At the PET-OMAD-S (machine-learned potential) level, the SrAu2SiSe4 (100) surface (I222, orthorhombic) (9.8 Å thick) shows an E_surf of 0.53 J m⁻².
According to DFT-HSE06, the (010) surface of TiAlV2C4 (C2/m) (4.4 Å film) (remark: doubtful: it includes the strain energy of another functional's geometry) has an E_surf of 3.32 J m⁻².
At the BEEF-vdW level, the Ta4Ir (100) surface (I4/m, tetragonal) (3.6 Å thick) (remark: doubtful: it includes the strain energy of another functional's geometry) shows an E_surf of 2.70 J m⁻².
At the WC level, the FePt2Zn (110) surface (P4/mmm, tetragonal) (5.9 Å thick) (remark: doubtful: it includes the strain energy of another functional's geometry) shows an E_surf of 2.26 J m⁻².
According to DFT-PBEsol, the Al5Si (10-10) surface (P-62m, hexagonal) (16.9 Å thick) has an E_surf of 1.10 J m⁻².
According to DFT-r2SCAN, the RuRh2 (11-20) surface (P-3m1, trigonal) (5.3 Å thick) has an E_surf of 2.83 J m⁻².
According to DFT-r2SCAN, the Ti2Sn (001) surface (Cmcm, orthorhombic) (11.1 Å thick) has an E_surf of 1.69 J m⁻².
At the DFT-HSE06 level, the LaIrNi2 (11-20) surface (R3m, rhombohedral) (6.3 Å thick) (remark: doubtful: it includes the strain energy of another functional's geometry) shows an E_surf of 1.67 J m⁻².